antiferrodistortive strontium titanate, Re-on-Ti substitution, N↑ − N↓ equivalent to 1 μB at q = +2 and 2 μB at q = +1 / DD-r²SCAN + one-dimensional multiphonon theory with HSE06 coupling (remark: the carrier changes its orbital on the way; depends on the cell's size; may include a distortion of the host itself; from an extrapolated curve; such values missed their lab check badly, and real capture can be far faster) / direct nonradiative multiphonon electron capture cross section at T = 300 K, initial charge state +2: 1.4e-14 cm² / direct multiphonon hole capture cross-section at 300 K, charge state +1: 3e-21 cm²
(001)-oriented anatase TiO2 after surface hydroxylation (4.7 × 10¹⁴ terminal OH groups/cm²), surface O atom (bonded to Ti, and to Si of the adsorbate; accepting an H bond from O; 0.1 Å above the adsorbate-free surface's top heavy atom) beside the adsorbed product of the step O-H* + Si2Cl6 → O-Si(SiCl3)Cl2* + HCl (SiCl3 = trichlorosilyl), adsorbed at an areal density of 0.78/nm² / HSE06 ΔSCF on r²SCAN+rVV10 geometries (remark: its lab check passed, but had no case like this; the real surface's full reconstruction is left out; the product may have lower forms) / O 1s binding energy (referenced to the vacuum level of the adsorbate-free surface, calibrated to one measured line): 536.76 eV / ΔBE(O 1s) vs. the substrate peak: 1.00 eV
Si(001)-(2×1):H surface, apart from the reacting sites, reaction AsCl3(g) → AsCl2* + Cl* (dissociative adsorption) at neighbouring atoms of two dimers in one row (bare Si and bare Si), surface supercell of 2.36 nm² / r²SCAN+rVV10 (remark: not checked against measurements) / pre-reaction adsorption energy, negative when bound: -0.91 eV / reaction energy with the separated reactants as the zero of energy, to the product: -3.36 eV
the reaction CHCCHCHO* → CCHCHO* + CH* on Pt(111) / harmonic transition-state theory on rev-vdW-DF2 (remark: this method missed its lab check on barriers; the saddle has no imaginary mode on a rigid slab) / log10 of the forward rate constant in s⁻¹ at 200 °C: 1.8 / log10 of the forward rate constant in s⁻¹ at 300 °C: 3.8 / log10 of the forward rate constant in s⁻¹ at 400 °C: 5.1 / log10(k_rev/s⁻¹) at 300 °C, per site at unit coverages: -2.2
OH-terminated amorphous HfO2 (6.7 OH nm⁻²), Al atom (bonded to C and 2 Cl, and to 2 O of the surface) of intact adsorbed AlMeCl2, adsorbed at an areal density of 0.84/nm² / r²SCAN ΔSCF on r²SCAN+rVV10 geometries (remark: its lab check passed, but had no case like this; one small patch, and a learned potential made the glass; partly dissociated, with a bond stretched by over 18%; its calibration, in a metal, may not carry over) / Al 2p3/2 binding energy (referenced to the vacuum level of the adsorbate-free surface, calibrated to one measured line): 78.55 eV
β-Si3N4 (P63/m), Hf on Si's site next to a vacancy of N, charge 0, spin 1/2, on the N site with 3 Si at a mean 1.73 Å, about Cs symmetry, nucleus: N with 3 Si at 1.72 to 1.73 Å, 3.82 Å from the atom with the most spin, mean of 2 alike / HSE06 / smallest-magnitude principal value of the ¹⁴N hyperfine tensor: 3.55 MHz / intermediate-magnitude principal value of the ¹⁴N hyperfine tensor: 3.64 MHz / largest-magnitude principal value of the ¹⁴N hyperfine tensor: 6.16 MHz / core contribution to A_iso(¹⁴N): -0.61 MHz
a Si dangling bond (backed by three Si) near the interface of HfSiO4 on Si(001), 0.5 Å into the Si from interface 2, the lower (001) face of Si against HfSiO4, total charge 0, reaction: Si-H → H in one of that atom's back bonds / RPBE (remark: one path at one site in one model; the same calculation in HSE06 missed its lab check) / forward reaction barrier: 1.52 eV / backward barrier: 0.12 eV / energy difference between final and initial states, E_f − E_i: 1.40 eV
tungsten disulfide, recoiling W atom, 2H stacking, PKA with 6 bonded S, 150-atom cell, 0 K, lattice from r2SCAN+rVV10, launched along [-1 0.52 0.48 0.11] (36° from a bonded neighbour), path 0.9 Å from the W atom 3.0 Å in front, one trajectory with 35.7 eV recoil energy / r²SCAN molecular dynamics / primary knock-on atom (PKA) kinetic energy E_k at a simulation time of 94.41 fs: 2.48 eV / primary knock-on atom (PKA) kinetic energy E_k at a simulation time of 140 fs: 3.38 eV / primary knock-on atom (PKA) kinetic energy E_k at a simulation time of 210.35 fs: 2.96 eV / primary knock-on atom (PKA) kinetic energy E_k at a simulation time of 314.52 fs: 0.16 eV / primary knock-on atom (PKA) kinetic energy E_k at a simulation time of 471.14 fs: 0.93 eV / primary knock-on atom (PKA) kinetic energy E_k at a simulation time of 704.32 fs: 1.21 eV
Ce-doped polar orthorhombic HfO2 (Pca2₁) with Ce on 12.5% of cation sites, ε_xx = ε_yy = +2% referred to the polar phase's (111) plane, this phase's own lowest-energy orientation, one SQS realization, Hf28Ce4O64 / r²SCAN+rVV10 / average volume per cation: 34.95 Å^3 / average in-plane stress (positive = tensile, negative = compressive): 6.7 GPa
Sr-Sn co-doped h-BN-like GaN (4.17% Sr, 4.17% Sn of cation sites), constrained to be planar, zero stress, one Ga44Sr2Sn2N48 special quasirandom structure (SQS) / r²SCAN+rVV10 (remark: not checked against measurements) / lattice parameter a: 3.356 Å / lattice constant c: 4.736 Å
titanium monosilicide (Pnma), dissolved Ga, Δμ_i ≤ 0 and vacancy E_f ≥ 0 as the only bounds on the rich limits, no limits from other compounds / RPBE on r²SCAN geometries (remark: not checked against measurements) / activation energy for interstitial diffusion at equilibrium under Ti-rich conditions, referenced to the most stable site: 6.76 eV / activation energy for interstitial diffusion at equilibrium under Si-rich conditions, referenced to the most stable site: 5.28 eV
germanium dangling bond back-bonded to three germanium atoms near the interface of HfO2 with Ge(001), 0.6 Å into the Ge from interface 1, the upper (001) face of Ge against HfO2, total charge 0, reaction: Ge-H → H in one of that atom's back bonds / RPBE (remark: one path at one site in one model; the bonds that change differ from those named; not checked against measurements) / backward barrier: 0.09 eV